Computed values

[DFT (PBEsol)] C14 Laves phase UNi2(10-10) surface, d_slab = 4.2 Å: surface formation energy = 2.23 J m-2
[DFT-LDA] CsCuAs (C2/m), (010) surface, 4.1 Å film: surface formation energy = 0.74 J m-2